Simulation summary

Calculations on initially bare bixbyite-type In2O3(111) after O → 2 Br exchange at 3.4 O sites per nm² (1.78 nm² cell) with r2SCAN+rVV10 (remark: a rebuilt layer, which a real surface needn't reach; from a provisional projection) yield a mean Br-In ICOHP (added Br bonded to 3 In) of -2.43 eV and a mean Br-In bond order ICOBI (added Br bonded to 3 In) of 0.36.